formula; symmetry; method; remark; energy of mixing from Ga3AsP2 and In3AsP2 in the Cc structure [meV/atom]
Ga2InAsP2; Cc, no. 9; r2SCAN0; doubtful: it includes the strain energy of another functional's geometry; 17.64